First-principles data

With evGW0@r2SCAN, we obtain for Ga3Al2AsSb4 (space group Imm2, #44) a calculated E_g of 1.09 eV.
Calculations on Zr3O (space group P6322) with DFT-HSE06 yield a calculated E_g of 0.00 eV.
With DFT-HSE06, we obtain for magnesium hafnate (space group Cmcm, #63) a calculated E_g of 5.04 eV.
Calculations on CaCu2SiSe4 (space group I-42m, #121) (constrained to the CaCu2SiS4 lattice) with DFT-PBEsol yield a calculated E_g of 1.11 eV.
With DFT (LDA), we obtain for Zn3SeTe2 (space group I-4m2, #119) a calculated E_g of 0.89 eV.
Calculations on α-silver gallium oxide (space group R-3m, #166) with DD-r2SCANH yield a calculated E_g of 2.50 eV. In experiments on it, the band gap is 2.4 eV (α).
With HISS+SOC, we obtain for Al5As3Sb2 (space group Imm2, #44) (constrained to the Ga5As3Sb2 lattice) a calculated E_g of 1.54 eV.
With mTASK, we obtain for MgCdZnO3 (space group Cm, #8) a calculated E_g of 2.33 eV.
Calculations on Ti6Co4CuAg (space group I4/mmm) with DFT-PBEsol yield a calculated E_g of 0.00 eV.
With DFT-r2SCAN, we obtain for HfCuZn (space group P-6m2, #187) a calculated E_g of 0.00 eV.
Calculations on PtPdSe4 (space group C2/m, #12) ((100) in-plane biaxial strain of +1.5%, no out-of-plane cell relaxation) with HISS yield a calculated E_g of 0.00 eV.
With HISS, we obtain for Nb6Mn4AgPd (space group I4/mmm, #139) a calculated E_g of 0.00 eV.
With ωB97X, we obtain for YScGaN3 (space group P3m1, #156) (+1% [1-100] uniaxial strain) a calculated E_g of 6.43 eV.
Calculations on CrB-type scandium monosilicide with rSCAN yield a calculated E_g of 0.00 eV. In the lab, ScSi (Cmcm) shows a band gap of 0 eV (metallic, no gap).
With DFT-HSE06, we obtain for MgBe2ZnSe3S (space group Cm, #8) a calculated E_g of 3.55 eV.
With DD-RSH-CAM, we obtain for NaAgO2 (space group C2/m, #12) a calculated E_g of 3.49 eV.
With DFT-r2SCAN, we obtain for rubidium auride (space group Fm-3m, #225) (constrained to the CsAu lattice) a calculated E_g of 2.67 eV.
Calculations on Nb2S5 (space group C2/c) with DFT-HSE06 yield a calculated E_g of 0.94 eV.
With evGW0@r2SCAN, we obtain for Y2VAsO8 (space group I-4m2, #119) a calculated E_g of 6.52 eV.
With HSE12s, we obtain for hafnium(IV) nitride (space group C2/m, #12) (biaxial ε_∥ = -0.75%, (001) plane) a calculated E_g of 1.92 eV. Experiment gives unstrained Hf3N4 (cubic (c-Hf3N4), I-43d) a band gap of 1.8 eV.
Calculations on MgHfAg4 (space group Cmmm) (at 1.5 GPa) with DFT-HSE06 yield a calculated E_g of 0.00 eV.
With DFT-r2SCAN, we obtain for AlTlBi2 (space group I-42d, #122) a calculated E_g of 0.00 eV.
With DFT-PBEsol, we obtain for SrCdZnSi2 (space group I-4m2, #119) a calculated E_g of 0.00 eV.
Calculations on Rb2GaScO4 (space group P2/m, #10) with DFT-HSE06 yield a calculated E_g of 4.68 eV.